Simulation summary

formula, space group, case, measured, functional, remark, result
rhombohedral ScWMoB₆, R3m, -, -, r2SCAN meta-GGA, -, net spin moment 0.00 μB per atom
triclinic Na₂SbAsSeS₃, P1, -, -, DD-r2SCANH with spin-orbit coupling, -, excess of the smallest direct bandgap over the fundamental bandgap at the DD-r2SCANH level 0.00 eV
tetragonal Zr₂Ti₂Nb₅Pb, P4/mmm, -, -, DFT (PBEsol), -, ΔHf 0.00 eV per atom
cubic Al₄TeS₈, F-43m, -, -, r2SCAN meta-GGA, -, ΔHf -0.83 eV per atom
trigonal MgSi₉C₉, P3m1, -, -, DFT (PBEsol), -, energy relative to competing phases 25 meV atom⁻¹
cubic RuRhAl₂, Fm-3m, (110)-oriented surface, -, DFT (PBEsol), -, vacuum work function 4.80 eV
monoclinic Ba₃Al₂ThO₈, P2₁, -, -, DFT (PBEsol), -, ΔHf -3.13 eV per atom
Ag2In4Se7, C2, -, -, r2SCAN meta-GGA, -, mass density 5.48 g/cm3; energy relative to competing phases 12 meV atom⁻¹; cohesive energy 3.13 eV per atom
tetragonal V₃O₃Cl₂F, I4/m, -, -, r2SCAN+U, -, rigidity modulus 25 GPa; elastic modulus 60 GPa
hexagonal TiCuSn, P6₃mc, -, -, r2SCAN+rVV10, -, volume 17.6 Å³ per atom
tetragonal CsAsTe, P-42₁c, (110)-oriented surface, -, r2SCAN+rVV10, -, surface energy σ 0.21 J/m2
trigonal AlSiP, P3m1, -, -, "HSE06 with spin-orbit coupling where it matters, at 300 K", -, hole density-of-states effective mass (HSE06) 1.08 m0
orthorhombic Ba₂AgF₈, Immm, -, -, HSE06 hybrid DFT, -, Δn at 193 nm (HSE06 bands) 0.594
orthorhombic Cs₄GaAlBi₄, Pnma, temperature: 300, -, "Boltzmann equation in PET-MAD, on a structure that the potential relaxed and DFT didn't", -, "relative coherence contribution to the lattice thermal conductivity at room temperature (BTE, machine-learned potential) 27.74 %; relative weight of the four-phonon channel in the scattering of phonons that carry heat, from MLIP-based Boltzmann transport at room temperature 16.7 %; MLIP-BTE mean free path Λ50 at 50% thermal conductivity accumulation at room temperature 10.6 nm; BTE-calculated a-axis lattice thermal conductivity κL at room temperature using a machine learning potential (MLP) 0.19 W/mK; lattice thermal conductivity along the b axis at room temperature from the Boltzmann transport equation with a machine-learning potential 0.20 W/mK; MLIP-based BTE lattice thermal conductivity along c at room temperature 0.24 W/mK"
monoclinic AgGa₂Si₂As₅, C2, "temperature: 300, grain: 50", -, "Boltzmann equation in PET-MAD, on a structure that the potential relaxed and DFT didn't", -, "average lattice thermal conductivity at room temperature for a grain size of 50 nm (BTE, machine-learning potential) 2.17 W/mK"
hexagonal BaAl₁₂O₁₉, P6₃mc, -, -, r2SCAN meta-GGA, -, B0 206 GPa
orthorhombic Ti₃SnN, Cmcm, start: r²SCAN, -, G₀W₀@r2SCAN, -, τe at 2 eV (G₀W₀) 3.6 fs; inelastic mean free path (IMFP) of 2 eV electrons from G₀W₀ 0.7 nm; hot-hole lifetime at 2 eV (G0W0) 5.0 fs; G0W0 hole inelastic mean free path at 2 eV 1.3 nm; inelastic mean free path (IMFP) of 5 eV electrons from G₀W₀ 0.3 nm
tetragonal mercury indium selenide, I-42m, -, "HgIn2Se4 (defect chalcopyrite, I-4): density = 6.3 g/cm³", r2SCAN meta-GGA, -, mass density 6.08 g/cm3; energy relative to competing phases -27 meV atom⁻¹; cohesive energy 2.79 eV per atom
Cs5Na4Bi, P4/m, "wavelength: 555, thickness: 200", -, "r2SCAN+rVV10, for the best-conducting or the mean polarisation", above a zero of ε1 at 0.69 eV that is too damped to count, energy of the lowest-lying plasmon mode for the most conducting or the mean polarization 3.64 eV
orthorhombic NaDyF₄, Pnma, -, -, Boltzmann equation in r2SCAN, -, "ratio of coherence conductivity κc to total lattice thermal conductivity κL at room temperature (BTE with the r2SCAN functional) 22.00 %; ratio of maximum to minimum directional lattice thermal conductivity at room temperature from the Boltzmann transport equation with the r2SCAN functional 2.42; worst-direction phonon thermal conductivity kph at room temperature (Boltzmann transport, r2SCAN) 1.25 W/mK; mean phonon Γ/ω (r2SCAN, 300 K) 5.2 %; r²SCAN-calculated mean κph at room temperature 2.05 W/mK"
monoclinic YNb₅C₆, C2/m, -, -, r2SCAN meta-GGA, -, net spin moment 0.00 μB per atom
rhombohedral CuBe₃GaO₅, R3m, -, -, "r2SCAN, of the electrons alone, at long wavelengths", -, Δn 0.254; optical refractive index 2.078
monoclinic GaCrVO₄Cl, C2/m, -, -, r2SCAN+U, -, volume 12.3 Å³ per atom
tetragonal NaCu₅V₂S₈, P-42m, (001)-oriented surface, -, r2SCAN meta-GGA, -, VBM depth below vacuum 4.07 eV
monoclinic BaCa₆Pd₃O₁₂, C2, -, -, r2SCAN meta-GGA, -, rigidity modulus 53 GPa; elastic modulus 137 GPa
tetragonal RaFe₂As₂, I4/mmm, "double counting: fixed, bands: r2scan, kelvin: 600", -, "r2SCAN+DMFT at 600 K with a fixed double counting, paramagnetic, with an assumed rate for phonons", -, dc resistivity ρ at T = 600 K (DMFT) 308 μΩ·cm
tetragonal ordered Hf₀.₂₅Ti₀.₇₅O₂, P-4m2, (101)-oriented surface, -, r2SCAN+rVV10, -, surface energy σ 0.98 J/m2
weberite-type Y₃TaO₇, C222₁, -, -, r2SCAN meta-GGA, -, B0 148 GPa
orthorhombic ScTa₂C₃, Immm, -, -, r2SCAN meta-GGA, -, width of the photon-energy interval showing hyperbolic behaviour 0.00 eV; C* 6; lightness L* 65; a* (redness/greenness) -4; b* -4; minimum ħω_p over polarizations 4.73 eV
rhombohedral SrAlGeO₃(BO₃), R-3, -, -, Boltzmann equation in the hybrid HSE06, -, HSE06 BTE fraction of phonon thermal conductivity arising from intermode tunneling at room temperature 4.27 %; lattice thermal conductivity anisotropy κ_max/κ_min at room temperature (HSE06) 3.2; HSE06 lattice thermal conductivity along the least conductive direction at room temperature 3.60 W/mK; average frequency-normalised phonon broadening at room temperature at the HSE06 level 1.3 %; HSE06-BTE ⟨κl⟩ at room temperature 8.85 W/mK
SiBAs, Imm2, "temperature: 300, grain: 20", -, r2SCAN meta-GGA, -, "r2SCAN Boltzmann-transport lattice thermal conductivity κl along the best-conducting direction at room temperature 152.79 W/mK; direction-averaged phonon thermal conductivity of the isotopically pure crystal at room temperature from the Boltzmann transport equation with r2SCAN 132.16 W/mK; relative weight of four-phonon processes in the scattering of heat-conducting phonons at room temperature (r2SCAN Boltzmann transport) 5.0 %; κ-weighted median phonon MFP (r2SCAN, BTE, 300 K) 302.0 nm; aa component of the lattice thermal conductivity tensor at room temperature (BTE with r2SCAN force constants) 152.79 W/mK; lattice thermal conductivity along the b axis at room temperature (BTE, r2SCAN) 115.58 W/mK"
orthorhombic YAc₂RhO₇, Cmcm, -, -, r2SCAN meta-GGA, -, volume 14.5 Å³ per atom